DFT results

We ran r2SCAN+rVV10//rev-vdW-DF2 on the reaction Ta((CH3)3CN)(HN(CH3)2)(N(CH3)2)(NH)* → Ta((CH3)3CN)(N(CH3)2)(NH)* + HN(CH3)2* on N-terminated ε-TaN(10-11) (remark: the same calculation in rev-vdW-DF2 missed its lab check; only an estimate, as no saddle converged) and found that its activation barrier from the adsorbed reactant is 0.76 eV.
We ran optB88-vdW//rev-vdW-DF2 on the decomposition of adsorbed Al(N(CH3)2)3Cl to adsorbed Al(N(CH3)2)2Cl and adsorbed N(CH3)2 on NiAl(100) with Al termination (remark: the same calculation in rev-vdW-DF2 missed its lab check) and found that its activation barrier from the adsorbed reactant is 0.73 eV.
We ran rev-vdW-DF2 on the reaction Mo(CH2CHCH2)Cp(CO)2* → MoCp(CO)2* + CH2CHCH2* on Mo(111) (remark: this method missed its lab check; the barrier may be far too high, as the path may not begin at the reactant's lowest pose) and found that its activation barrier from the adsorbed reactant is 1.31 eV.
When the dissociation of adsorbed CO2 into adsorbed CO and adsorbed O on the Si-terminated (110) surface of Mo3Si precovered with 3.0 CO per nm² (supercell area of 1.35 nm²) is calculated with RPBE//rev-vdW-DF2 (remark: the reactant is unbound in this method, so this means little), the activation barrier from the adsorbed reactant is 0.23 eV.